First-principles data

elementary step TiF₄* + AlCl₃* → AlCl₃F* + TiF₃* on Al-terminated Al₃Ti(110) / harmonic transition-state theory on RPBE//rev-vdW-DF2 / log₁₀(k_1/s⁻¹), forward step, per site with θ = 1 for each adsorbed reactant, T = 200 °C 1.8 / log₁₀(k_1/s⁻¹), forward step, per site with θ = 1 for each adsorbed reactant, T = 300 °C 3.8 / log₁₀(k_1/s⁻¹), forward step, per site with θ = 1 for each adsorbed reactant, T = 400 °C 5.1 / log10 of the backward rate constant in site⁻¹ s⁻¹ at 300 °C and unit coverages 11.6
elementary step SiCl₃CH₂CHCH₂* → SiCl₂CH₂CHCH₂* + Cl* on the Ni-terminated (100) surface of δ-Ni₂Si (axes b < a < c) / RPBE//rev-vdW-DF2 / activation energy from the adsorbed reactant 0.54 eV / transition-state energy relative to the gas-phase reactant 0.13 eV
Sc-doped polar orthorhombic Hf₀.₅Zr₀.₅O₂ (Pca2₁) with Sc on 6.25% of cation sites and charge-compensating vacancies on 1.56% of O sites, (001) film, +2% biaxial strain, one Hf₁₅Zr₁₅Sc₂O₆₃ SQS / DFT-r2SCAN (remark: not checked against measurements) / theoretical band gap (counting any defect levels) 3.95 eV
La-doped In₂O₃ (Ia-3, 9.5×10²⁰ cm⁻³, 3.12% of In sites substituted), periodic array of neutral dopants, site beside 6 O, at the undoped r2SCAN lattice, site symmetry 2 / DFT-r2SCAN (remark: not checked against measurements; another form is close in energy, and other methods may prefer it) / dopant lattice expansion coefficient β = (Δa/a)/N 4.04 Å^3 / theoretical band gap change due to dopant-induced lattice strain alone -0.066 eV
platinum interstitial embedded in the layer of an unsupported 2H-WSe₂ monolayer / DFT-HSE06 (remark: the same atoms are lower as another defect; such values missed their lab check) / (1+/0) donor level above the valence band 0.20 eV / (1+/0) donor level below the conduction band 1.88 eV / charge-state transition energy E(+1/0) on the absolute vacuum scale -5.27 eV / (0/1-) acceptor level above the valence band 1.71 eV / (0/1-) acceptor level below the conduction band 0.36 eV / charge-state transition energy E(0/-1) on the absolute vacuum scale -3.76 eV
Si (Fd-3m), ordered alloy with C substituting for 1 of 16 Si atoms, neutral Si₁₅C supercell, space group F-43m, uniaxial tension along [111], all other stress components relaxed / RPBE (remark: not checked against measurements; the structure may change to another form before the highest stress; earlier instabilities weren't tested) / theoretical tensile strength, taken at the first true-stress peak 14.5 GPa / engineering tensile strain at peak stress 20 % / relative change in ideal tensile strength (ITS) compared with the undoped material -21.2 %
amorphous In-Zn-O with In:Zn = 1:1, O atom (bonded to 3 In and 1 Zn; to 4 In without the defect; 3.74 Å from the defect) at interstitial H (charge -1; as a hydroxyl; nearest metals In at 2.6 Å, In at 2.7 Å, In at 2.7 Å, Zn at 2.9 Å and Zn at 3.1 Å) / HSE06 on r²SCAN geometries (remark: such values missed their lab check; a learned potential made the glass; metals trap two of the electrons, and in HSE06 such forms are almost never as stable as charge +1; includes a lasting rearrangement of the glass) / NQCC C_Q for ¹⁷O 3.11 MHz
a-InGaZnO₄ at a low density of 5.24 g/cm³, O atom (bonded to 2 In, 1 Ga and 1 Zn; 3.86 Å from the defect) at interstitial H (charge -1; as a hydroxyl; nearest metals Zn at 2.5 Å, Ga at 2.7 Å, In at 2.9 Å, Ga at 3.3 Å and Ga at 3.6 Å) / LAK on r²SCAN geometries (remark: such values missed their lab check; a learned potential made the glass; metals trap two of the electrons, and in HSE06 such forms are almost never as stable as charge +1; includes a lasting rearrangement of the glass) / NQCC C_Q for ¹⁷O -2.87 MHz
monoclinic ZrO₂ (P2₁/c), substitutional Te impurity at the O site (Te_O), defect charge 0, O site with CN = 3, host d(O–Zr) = 2.05–2.16 Å / DFT-r2SCAN / O Bader charge (one atom, 4.4 Å from the defect center) -1.33 e / O Bader charge (one atom, 4.5 Å from the defect center) -1.34 e
monoclinic ZrO₂, space group P21/c, doped with cadmium (3.12% of cation sites) and containing 1.56% compensating oxygen vacancies, fully relaxed Zr₃₁CdO₆₃ supercell, one special quasi-random structure / DFT (LDA) (remark: not checked against measurements) / theoretical band gap (counting any defect levels) 3.47 eV
o-HfO₂ (Pca2₁), substitutional Cu impurity at the Hf site (Cu_Hf) / r²SCAN with HSE06 band edges (remark: a further charge may be stable; this method missed its lab check) / q_min (lowest stable charge state) -3 e
HCOO on Ru(0001) precovered with 1.3 ethylbenzene molecules per nm², 1.59 nm² cell, PhEt: ethylbenzene / optB88-vdW//rev-vdW-DF2 (remark: the same calculation in rev-vdW-DF2 missed its lab check on clean surfaces) / formation energy w.r.t. H₂O(g) + CH₄(g) + H₂(g) 0.42 eV
gas-phase oxidative addition Pt(CH3)2(cod) + CH3OH → PtH(CH3O)(CH3)2(cod), cod: 1,5-cyclooctadiene / ωB97X-D3(BJ) (remark: the path may end in a higher isomer of the product) / internuclear distance R(O-H) of the ruptured bond in the reaction product 3.67 angstrom / Mayer bond order of the broken O-H bond in the product 0.06 / d(Pt–O) of the new bond in the product 2.11 angstrom / Mayer bond order of the product's new platinum–oxygen bond 0.55 / d(Pt–H) of the new bond in the product 1.56 angstrom / Mayer bond order of the product's new platinum–hydrogen bond 0.84
the aqueous cleavage of the Si-N bond of Si(OH)2-NH in the ring Si(OH)2NH(SiH2NH)3 (a cluster model of silicon nitride) by HF2⁻, 3 further explicit waters, etchant at 1 mol/L, an alternative to the lowest path found, associative path / LC-ωPBE-D3(BJ)/SMD//B3LYP-D4 (remark: this method missed its lab check; ωB97M-V's Si-N barriers are far below those from measured etch rates) / ΔG‡ at 25 °C (maximum rise in G from the reactants or any prior minimum) 64.7 kJ/mol
aqueous conversion of [Al(C3H5O3)(H2O)4]²⁺ (octahedral, singlet, ligand bound by 1 alcohol OH and 1 carboxyl O, protonated at coordinated alcohol O) to [Al(C3H5O3)(H2O)5]²⁺ (octahedral, singlet, ligand bound by 1 carboxyl O, protonated at alcohol O), balanced by liquid water; ligand, in any protonation state: L-lactate / ωB97M-V/SMD//B3LYP-D4 with no outer waters (remark: not checked against measurements) / standard Gibbs free energy change at 25 °C 20.0 kJ/mol
gas-phase protolysis Ir(C2H4)2Cp + HI → Ir(C2H4)2I + CpH / r²SCAN-D4//ωB97X-D3(BJ) (remark: the same calculation in ωB97M-V missed its lab check on activation energies) / activation enthalpy at 298 K relative to the separated reactants on the singlet surface 84.7 kJ/mol
amorphous In-Ga-Zn oxide (In:Ga:Zn = 2:2:1), In atom (bonded to 6 O at 2.10 to 2.50 Å), defect-free, quenched sample 3 / HSE06 on r²SCAN geometries (remark: such values missed their lab check, which had only other elements; a learned potential made the glass) / indium-115 quadrupolar coupling C_Q -270 MHz
NF₃/bixbyite-In₂O₃(111) (clean surface), coverage 0.56 per nm², reacted: split into NO (with O from the surface, on O) and 3 × F (on In), 3 F-N bonds opened / HSE06-D3//r²SCAN+rVV10 (remark: not checked against measurements; other products may be lower) / energy change on reactive adsorption of the gas-phase molecule (negative if exothermic) -6.13 eV
wurtzite GaN (P6₃mc), substitutional Co impurity at the Ga site (Co_Ga), charge -1, spin 3/2, about C3v symmetry, nucleus: N with 3 Ga at 1.91 Å and 1 Co at 2.03 Å, 2.03 Å from the atom with the most spin, mean of 4 alike / PBEsol on HSE06 geometries / a_iso(¹⁴N) 5.01 MHz / ¹⁴N anisotropic hyperfine constant b (A∥ = a + 2b) 1.19 MHz / quadrupolar coupling constant C_Q for nitrogen-14 -0.84 MHz / atomic spin population (Voronoi partitioning) 0.102 electrons
Σ27 (552)[1-10] symmetric tilt grain boundary in fcc Cu / DFT-r2SCAN (remark: this method missed its lab check) / specific grain boundary energy 0.92 J m⁻² / excess volume per unit interface area 0.22 angstrom
solid Ni(C6H9O2)2 (C6H9O2 has SMILES CC(=O)C(C)=C(C)[O-]), molecular crystal in the P-1 structure, primitive cell of 1 formula unit / PBE0-D4//rev-vdW-DF2 (remark: the same calculation in rev-vdW-DF2 missed its lab check on differences between like compounds; a free molecule has an imaginary mode) / electronic energy change on sublimation (no vibrational terms) 128.9 kJ/mol / molar enthalpy of sublimation at T = 298 K 123.6 kJ/mol / D4 London dispersion contribution to the sublimation energy (no vibrations) 132.0 kJ/mol
GaF₃(01-12), fivefold site, reaction Ga(NH3)2* + 3 F* → Ga vacancy + GaF3(NH3)2(g) at a top Ga atom (originally bonded to 5 F), 2.01 nm² surface cell / r²SCAN+rVV10 (remark: not checked against measurements; a state may be metastable) / desorption energy (E_des) of the etch product 4.92 eV
amorphous MoO₃ with 4.1 OH/nm² (model of the native oxide on Mo), reaction hexyne → C6H10* (in which its C bonds to the surface's O; hexyne = 3-hexyne), 1.46 nm² supercell / r²SCAN+rVV10 (remark: one patch of a glass that a learned potential made; the path was followed in a higher electronic state) / length of the new C-O bond in the product (shorter of two) 1.35 Å / length of the new C-O bond in the product (longer of two) 1.40 Å
amorphous Si₄₀C₄₄H₆₀ (SiC:H, [H] = 42 at.%), reaction Si-CH3 + H2O → Si-OH + CH4 of one molecule with one Si-CH3 bond, at one 1.89 Å bond picked for a low product, with the attacked Si bonded to 3 C and 1 Si, and the leaving C to 3 H and 1 Si at angles of 107°, 107° and 119° to the bond / r²SCAN+rVV10 (remark: the glass is a bond-switching model) / zero-point energy correction to the pre-reaction complex energy (relative to the free gas and the empty glass) 0.10 eV / transition-state ΔZPE with respect to the free molecule and the bare glass -0.06 eV / ZPE correction to the reaction energy (relative to the free gas and the empty glass, by-product removed to the gas phase) 0.01 eV
p(2×1)-O/Mo(110) (0.5 ML, threefold hollow), Hf atom (in Cl3Hf; bonded to 3 Cl, and to 2 O and Mo of the surface) of the adsorbed product of the step HfCl4 → HfCl3* + Cl*, areal coverage of 0.89 per square nanometer / r²SCAN ΔSCF on r²SCAN+rVV10 geometries (remark: its lab check passed, but had no case like this; its calibration, in a metal, may not carry over; the product may have lower forms; less sure for a transition metal in a compound) / E_B(Hf 4f7/2) (E_F = 0, calibrated to one experimental line) 16.31 eV
gas-phase reaction SiH3Et → SiH3 + Et / r²SCAN-D4//PBE0-D3(BJ) / BDE_298 320.1 kJ/mol
clean TiN(100), reaction [C2H3O2]* + Zr(NMe2)4 → NMe2* + [C2H3O2]Zr(NMe2)3* (Zr(NMe2)4 = tetrakis(dimethylamido)zirconium) at a full inhibitor layer of acetic acid (bound by AcOH → C2H3O2* + ½ H2; 5.6 per nm²), 1.78 nm² supercell / rev-vdW-DF2//r²SCAN+rVV10 (remark: not checked against measurements; a higher saddle may lie on the way; an unconfirmed saddle; its electronic state is in doubt) / transition-state energy relative to the adsorbed state 2.27 eV
wurtzite ZnO, Al-vacancy pair (Al_Zn–Vac_Zn), charge +1, spin 1, about Cs symmetry, nucleus: O with 3 Zn at 1.89 to 1.91 Å, 3.47 Å from the atom with the most spin / DFT-HSE06 / spin-up minus spin-down p occupation in the atom's PAW sphere 0.043 electrons
InP (F-43m), relaxed [100] tensile loading at a fixed hydrostatic pressure of 8 GPa, with the pressurized crystal as the stress and strain reference / DFT-r2SCAN (remark: past the first instability in r2SCAN) / true tensile stress at 33.8% strain 23.9 GPa / true tensile stress at 35% strain 23.1 GPa
4H-SiC (P6₃mc), substitutional Sc impurity at the Si site (Sc_Si), 4H phase, silicon k position, q = -1, 1×10²⁶ defects/m³, orientation-averaged, no scattering by free electrons or holes / HSE06 (partly with r²SCAN force constants) + T-matrix and Boltzmann transport (remark: the same calculation in r2SCAN missed its lab check on dopants that give free carriers; the defect's scattering is probably a little low; from a small supercell, whose images affect the defect strongly) / decrease in the lattice contribution to the thermal conductivity at 300 K 53 % / increase in thermal resistivity at 300 K 2.4 m K/kW
twin boundary on the (431) plane of β-Sn / DFT-PBEsol (remark: the same calculation in r2SCAN missed its lab check; a lower structure may exist; sensitive to the k-points) / interfacial energy of the grain boundary 0.259 J m⁻²
amorphous SiO₂ with 4.1 OH per 100 Å² of surface, reaction O-[C4H12NSi]* + CoCp2 → O-Co(C5H5)* + [C4H12NSi]C5H5 (CoCp2 = bis(cyclopentadienyl)cobalt) at a full inhibitor layer of bis(dimethylamino)dimethylsilane (bound by SiMe2(NMe2)2 + H* → SiC4H12N* + C2H7N; 2.1 per nm²), 1.45 nm² supercell / rev-vdW-DF2//r²SCAN+rVV10 (remark: not checked against measurements; from a constrained structure, not a true saddle; its electronic state is in doubt; one patch of a glass that a learned potential made; the slab has a lower form) / saddle-point energy relative to the isolated reactants 3.85 eV / transition-state energy relative to the adsorbed state 4.54 eV